triclinic K3ReO2C4N4 (P-1), electron transport
functional: HSE06 with spin–orbit coupling
remark: The electrons are so heavy that they may hop rather than move in bands, which the calculation assumes
Seebeck coefficient at 900 K and a carrier concentration of 1e+18 cm⁻³: -778 uV/K
Seebeck coefficient at 900 K and a carrier concentration of 1e+19 cm⁻³: -580 uV/K
Seebeck coefficient at 900 K and a carrier concentration of 1e+20 cm⁻³: -380 uV/K
Seebeck coefficient at 900 K and a carrier concentration of 1e+21 cm⁻³: -175 uV/K

rhombohedral Ti7Ca2O16 (R-3), holes in the valence band
functional: r2SCAN with spin–orbit coupling
Seebeck coefficient at 900 K and a carrier concentration of 1e+18 cm⁻³: 812 uV/K
Seebeck coefficient at 900 K and a carrier concentration of 1e+19 cm⁻³: 614 uV/K
Seebeck coefficient at 900 K and a carrier concentration of 1e+20 cm⁻³: 416 uV/K
Seebeck coefficient at 900 K and a carrier concentration of 1e+21 cm⁻³: 222 uV/K

monoclinic Ta2TiMg2N6 (C2/m), holes in the valence band
functional: r2SCAN with spin–orbit coupling
remark: The undoped crystal's own electrons and holes change the coefficient by 10 μV/K or more up to 10¹⁸ per cm³ at 900 K, and the second set's often at heavier doping and lower temperature too. Those values hang on the gap, and on giving electrons and holes the same relaxation time. r2SCAN usually makes a gap too narrow. HSE06 gives these bands a gap of 1.65 eV
Seebeck coefficient at 900 K and a carrier concentration of 1e+18 cm⁻³: 658 uV/K
Seebeck coefficient at 900 K and a carrier concentration of 1e+19 cm⁻³: 525 uV/K
Seebeck coefficient at 900 K and a carrier concentration of 1e+20 cm⁻³: 333 uV/K
Seebeck coefficient at 900 K and a carrier concentration of 1e+21 cm⁻³: 163 uV/K

CaB12H12 (C2/c), electrons
functional: r2SCAN with spin–orbit coupling
Seebeck coefficient at 900 K and a carrier concentration of 1e+18 cm⁻³: -603 uV/K
Seebeck coefficient at 900 K and a carrier concentration of 1e+19 cm⁻³: -406 uV/K
Seebeck coefficient at 900 K and a carrier concentration of 1e+20 cm⁻³: -217 uV/K
Seebeck coefficient at 900 K and a carrier concentration of 1e+21 cm⁻³: -85 uV/K

Sr2Ca2P2O (I4/mmm), holes
functional: r2SCAN with spin–orbit coupling
Seebeck coefficient at 900 K and a carrier concentration of 1e+18 cm⁻³: 717 uV/K
Seebeck coefficient at 900 K and a carrier concentration of 1e+19 cm⁻³: 519 uV/K
Seebeck coefficient at 900 K and a carrier concentration of 1e+20 cm⁻³: 322 uV/K
Seebeck coefficient at 900 K and a carrier concentration of 1e+21 cm⁻³: 139 uV/K

tetragonal DySe2 (P4/nmm), electron transport
functional: r2SCAN with spin–orbit coupling
remark: The undoped crystal's own electrons and holes change the coefficient by 10 μV/K or more up to 10²¹ per cm³ at 300 K, up to 10²¹ at 600 K and up to 10²¹ at 900 K, and the second set's often at heavier doping and lower temperature too. Those values, of which some even have their sign reversed, hang on the overlap, and on giving electrons and holes the same relaxation time. r2SCAN can close a real gap
Seebeck coefficient at 900 K and a carrier concentration of 1e+18 cm⁻³: 1 uV/K
Seebeck coefficient at 900 K and a carrier concentration of 1e+19 cm⁻³: 1 uV/K
Seebeck coefficient at 900 K and a carrier concentration of 1e+20 cm⁻³: 2 uV/K
Seebeck coefficient at 900 K and a carrier concentration of 1e+21 cm⁻³: 3 uV/K

cubic perovskite CaKCl3, holes in the valence band
functional: HSE06 with spin–orbit coupling
Seebeck coefficient at 900 K and a carrier concentration of 1e+18 cm⁻³: 833 uV/K
Seebeck coefficient at 900 K and a carrier concentration of 1e+19 cm⁻³: 635 uV/K
Seebeck coefficient at 900 K and a carrier concentration of 1e+20 cm⁻³: 436 uV/K
Seebeck coefficient at 900 K and a carrier concentration of 1e+21 cm⁻³: 239 uV/K

monoclinic ZrSrSi2O7 (P21/c), holes in the valence band
functional: HSE06 with spin–orbit coupling
remark: The holes are so heavy that they may hop rather than move in bands, which the calculation assumes
Seebeck coefficient at 900 K and a carrier concentration of 1e+18 cm⁻³: 788 uV/K
Seebeck coefficient at 900 K and a carrier concentration of 1e+19 cm⁻³: 590 uV/K
Seebeck coefficient at 900 K and a carrier concentration of 1e+20 cm⁻³: 392 uV/K
Seebeck coefficient at 900 K and a carrier concentration of 1e+21 cm⁻³: 196 uV/K

orthorhombic NbAlO4 (Pbcn), electron transport
functional: r2SCAN with spin–orbit coupling
Seebeck coefficient at 900 K and a carrier concentration of 1e+18 cm⁻³: -767 uV/K
Seebeck coefficient at 900 K and a carrier concentration of 1e+19 cm⁻³: -568 uV/K
Seebeck coefficient at 900 K and a carrier concentration of 1e+20 cm⁻³: -371 uV/K
Seebeck coefficient at 900 K and a carrier concentration of 1e+21 cm⁻³: -184 uV/K

monoclinic ZnCd5O6 (C2/m), electron transport
functional: HSE06 with spin–orbit coupling
Seebeck coefficient at 900 K and a carrier concentration of 1e+18 cm⁻³: -404 uV/K
Seebeck coefficient at 900 K and a carrier concentration of 1e+19 cm⁻³: -224 uV/K
Seebeck coefficient at 900 K and a carrier concentration of 1e+20 cm⁻³: -78 uV/K

trigonal AlAgCaF6 (P-31c), holes in the valence band
functional: HSE06 with spin–orbit coupling
remark: The holes are so heavy that they may hop rather than move in bands, which the calculation assumes
Seebeck coefficient at 900 K and a carrier concentration of 1e+18 cm⁻³: 870 uV/K
Seebeck coefficient at 900 K and a carrier concentration of 1e+19 cm⁻³: 672 uV/K
Seebeck coefficient at 900 K and a carrier concentration of 1e+20 cm⁻³: 473 uV/K
Seebeck coefficient at 900 K and a carrier concentration of 1e+21 cm⁻³: 273 uV/K

Y2ScIn3Se6 (C2/m), electrons
functional: r2SCAN with spin–orbit coupling
remark: The undoped crystal's own electrons and holes change the coefficient by 10 μV/K or more up to 10¹⁸ per cm³ at 600 K and up to 10¹⁹ at 900 K, and the second set's often at heavier doping and lower temperature too. Those values, of which some even have their sign reversed, hang on the gap, and on giving electrons and holes the same relaxation time. r2SCAN usually makes a gap too narrow. HSE06 gives these bands a gap of 0.95 eV
Seebeck coefficient at 900 K and a carrier concentration of 1e+18 cm⁻³: 170 uV/K
Seebeck coefficient at 900 K and a carrier concentration of 1e+19 cm⁻³: -381 uV/K
Seebeck coefficient at 900 K and a carrier concentration of 1e+20 cm⁻³: -368 uV/K
Seebeck coefficient at 900 K and a carrier concentration of 1e+21 cm⁻³: -177 uV/K

fibrous red phosphorus (P), electron transport
functional: r2SCAN with spin–orbit coupling
Seebeck coefficient at 900 K and a carrier concentration of 1e+18 cm⁻³: -735 uV/K
Seebeck coefficient at 900 K and a carrier concentration of 1e+19 cm⁻³: -536 uV/K
Seebeck coefficient at 900 K and a carrier concentration of 1e+20 cm⁻³: -338 uV/K
Seebeck coefficient at 900 K and a carrier concentration of 1e+21 cm⁻³: -144 uV/K

orthorhombic NiLi2O2 (Immm), electron transport
functional: HSE06 with spin–orbit coupling
Seebeck coefficient at 900 K and a carrier concentration of 1e+18 cm⁻³: -794 uV/K
Seebeck coefficient at 900 K and a carrier concentration of 1e+19 cm⁻³: -596 uV/K
Seebeck coefficient at 900 K and a carrier concentration of 1e+20 cm⁻³: -398 uV/K
Seebeck coefficient at 900 K and a carrier concentration of 1e+21 cm⁻³: -211 uV/K

monoclinic C2H3CuN4 (P21/c), electron transport
functional: r2SCAN with spin–orbit coupling
Seebeck coefficient at 900 K and a carrier concentration of 1e+18 cm⁻³: -723 uV/K
Seebeck coefficient at 900 K and a carrier concentration of 1e+19 cm⁻³: -525 uV/K
Seebeck coefficient at 900 K and a carrier concentration of 1e+20 cm⁻³: -327 uV/K
Seebeck coefficient at 900 K and a carrier concentration of 1e+21 cm⁻³: -135 uV/K

monoclinic BaTe3O8 (C2/c), holes in the valence band
functional: HSE06 with spin–orbit coupling
Seebeck coefficient at 900 K and a carrier concentration of 1e+18 cm⁻³: 765 uV/K
Seebeck coefficient at 900 K and a carrier concentration of 1e+19 cm⁻³: 567 uV/K
Seebeck coefficient at 900 K and a carrier concentration of 1e+20 cm⁻³: 368 uV/K
Seebeck coefficient at 900 K and a carrier concentration of 1e+21 cm⁻³: 170 uV/K